crystal  symmetry  case  functional  remark  result
ZnVCrO<sub>4</sub>  I4<sub>1</sub>/a  disordered solid solution  r2SCAN+U  -  mean nearest neighbour distances (V–O) 2.02 Å; mean nearest neighbour distances (Cr–O) 2.00 Å
CaFe<sub>0.75</sub>Mo<sub>0.25</sub>O<sub>3</sub>  Pnma  disordered solid solution  r2SCAN+U  -  mean nearest neighbour distances (Mo–O) 1.92 Å; mean nearest neighbour distances (Fe–O) 2.00 Å
Ba<sub>5</sub>NbTa<sub>3</sub>O<sub>15</sub>  P-3m1  disordered solid solution  r2SCAN meta-GGA  -  mean nearest neighbour distances (Nb–O) 1.96 Å; mean nearest neighbour distances (Ta–O) 1.96 Å
BAs<sub>0.892</sub>P<sub>0.108</sub>  F-43m  disordered solid solution  r2SCAN meta-GGA  -  mean nearest neighbour distances (B–P) 1.99 Å; mean nearest neighbour distances (B–As) 2.07 Å
Y<sub>0.5</sub>Ca<sub>0.5</sub>Mn<sub>2</sub>Ge<sub>2</sub>  I4/mmm  disordered solid solution  r2SCAN meta-GGA  -  mean nearest neighbour distances (Ca–Mn) 3.40 Å; mean nearest neighbour distances (Ca–Ge) 3.19 Å; mean nearest neighbour distances (Y–Mn) 3.39 Å; mean nearest neighbour distances (Y–Ge) 3.17 Å
SrMo0.25Ru0.75O3  Pm-3m  random alloy  r2SCAN+U  -  mean nearest neighbour distances (Mo–O) 1.97 Å; mean nearest neighbour distances (Ru–O) 2.00 Å
CuBS0.219Se1.781  I-42d  random alloy  r2SCAN meta-GGA  -  mean nearest neighbour distances (Cu–S) 2.27 Å; mean nearest neighbour distances (Cu–Se) 2.38 Å; mean nearest neighbour distances (B–S) 1.96 Å; mean nearest neighbour distances (B–Se) 2.09 Å
Pt0.619Nb0.381Se2  P-3m1  random alloy  r2SCAN+rVV10  -  mean nearest neighbour distances (Pt–Se) 2.52 Å; mean nearest neighbour distances (Nb–Se) 2.63 Å
Rh<sub>0.25</sub>Mn<sub>0.75</sub>Sn<sub>2</sub>  I4/mcm  disordered solid solution  r2SCAN meta-GGA  -  mean nearest neighbour distances (Mn–Mn) 2.76 Å; mean nearest neighbour distances (Mn–Rh) 2.78 Å; mean nearest neighbour distances (Mn–Sn) 2.88 Å; mean nearest neighbour distances (Rh–Rh) 2.97 Å; mean nearest neighbour distances (Rh–Sn) 2.83 Å
Cu2Hg0.5Mn0.5SnS4  I-42m  random alloy  r2SCAN meta-GGA  -  mean nearest neighbour distances (Hg–S) 2.56 Å; mean nearest neighbour distances (Mn–S) 2.42 Å
In<sub>0.125</sub>Sb<sub>1.875</sub>S<sub>3</sub>  Pnma  disordered solid solution  r2SCAN+rVV10  -  mean nearest neighbour distances (Sb–S) 2.66 Å; mean nearest neighbour distances (In–S) 2.59 Å
Ru<sub>0.125</sub>Zn<sub>0.875</sub>O  P6<sub>3</sub>mc  disordered solid solution  r2SCAN meta-GGA  Its Ru was calculated without spin, though such an ion may have a moment. In our three tests the state with spin was the lower, so these values may be a wrong state's  mean nearest neighbour distances (Zn–O) 1.98 Å; mean nearest neighbour distances (Ru–O) 2.10 Å